{"formula": "the gas-phase ligand exchange VOCl3 + Si2H6 → VH(O)Cl2 + SiH3SiH2Cl", "xc": "r²SCAN-D4//ωB97X-D3(BJ)", "remark": "not checked against measurements", "activation enthalpy at 298 K relative to the separated reactants on the singlet surface [kJ/mol]": 95.2}